Simulation summary

wurtzite GaN (P63mc), Ca on Ga's site next to Si on Ga's site, charge 0 | DFT-r2SCAN | Bader charge of N (one atom 1.2 Å from the defect's centre): -1.94 e | Bader charge of N (mean over 2 atoms 2.4 Å from the defect's centre): -1.85 e | Bader charge of Ga (one atom 2.7 Å from the defect's centre): 1.61 e | Bader charge of N (one atom 2.7 Å from the defect's centre): -1.67 e | Bader charge of N (one atom 2.8 Å from the defect's centre): -1.67 e | Bader charge of N (one atom 3.3 Å from the defect's centre): -1.85 e
AlN (aluminum nitride), Be incorporated on the Al sublattice neighboring Y incorporated on the Al sublattice (Be_{Al}–Y_{Al}), defect charge of -1 | DFT-r2SCAN | Bader charge of N (one atom 1.3 Å from the defect's centre): -2.27 e | Bader charge of N (one atom 1.9 Å from the defect's centre): -2.37 e | Bader charge of Al (mean over 2 atoms 2.7 Å from the defect's centre): 2.39 e | Bader charge of Al (one atom 2.8 Å from the defect's centre): 2.39 e | Bader charge of N (mean over 2 atoms 2.8 Å from the defect's centre): -2.28 e | Bader charge of N (mean over 2 atoms 2.9 Å from the defect's centre): -2.40 e
hydroxylated anatase TiO2(001) surface (4.7 terminal OH/nm²), N atom (bonded to 2 C and Si) of intact adsorbed SiMe2(NMe2)2, coverage 0.78 × 10¹⁴ cm⁻² | r2SCAN on r2SCAN+rVV10 geometries (remark: the real surface's full reconstruction is left out; at best metastable, as a reacted form is lower) | Bader charge of N (ground state): -1.57 e | Bader charge of N (with the core hole, counting its charge): -1.34 e | adsorbate's gain of Bader electrons with the core hole (which overstates the charge transfer): 0.12
β-Si3N4(0001) (6.0 NH2/nm², 6.0 NH/nm²), N atom (in Cl4H3N2Si2; bonded to 2 H and N; donating an H bond to N) of the adsorbed product of the step N-Si(SiCl3)Cl2* + N2H4 → N-Si(SiCl3)Cl(NHNH2)* + HCl (earlier: Si2Cl6 binds at N-H and loses Cl as HCl; SiCl3 = trichlorosilyl), coverage 0.67 × 10¹⁴ cm⁻² | r2SCAN on r2SCAN+rVV10 geometries (remark: the product may have lower forms) | Bader charge of N (ground state): -0.81 e | Bader charge of N (with the core hole, counting its charge): -0.92 e | adsorbate's gain of Bader electrons with the core hole (which overstates the charge transfer): 0.13
Al2O3(1-102) (α phase, hydroxylated, terminal OH: 4.1 nm⁻², bridging OH: 4.1 nm⁻²), N atom (bonded to 2 C, and to Al of the surface) of intact adsorbed pyridine, coverage 0.82 × 10¹⁴ cm⁻² | r2SCAN on r2SCAN+rVV10 geometries | Bader charge of N (ground state): -1.45 e | Bader charge of N (with the core hole, counting its charge): -1.27 e | adsorbate's gain of Bader electrons with the core hole (which overstates the charge transfer): 0.17